DFT results

Crystal; Space group; System; Functional; Result
ordered Hf₀.₂₅Zr₀.₇₅O₂; P-42m; -; DFT (PBEsol); "a-axis lattice constant 5.061 angstrom; unit cell dimension c 5.165 angstrom; density 7.284 g/cm³; nearest-neighbor distance averaged over all atoms 2.066 angstrom; shortest Hf–neighbor distance in the first coordination shell 2.050 angstrom; d_max from Hf to its first coordination shell 2.050 angstrom"
Li2TaNbO6; C2; -2% uniaxial strain along [010]; DFT (PBEsol); "a-axis lattice constant 5.078 angstrom; b-axis lattice constant 9.403 angstrom; unit cell dimension c 5.051 angstrom; density 5.434 g/cm³; nearest-neighbor distance averaged over all atoms 1.983 angstrom; shortest Nb–neighbor distance in the first coordination shell 1.957 angstrom"